EAM (force field) run on Fe2CoAu (Pmmm) (remark: doubtful: it relaxed to a cell whose proportions differ from the given one's by over 8%) finished: VRH shear modulus G = 41.19 GPa, Young's modulus (Voigt–Reuss–Hill average) = 113.0 GPa, highest zone-center phonon frequency of the computed cell = 244.4 cm⁻¹
PBE+D3 run on InTe, sheet, two layers, parallel, Te over In finished: ionisation energy = 5.0 eV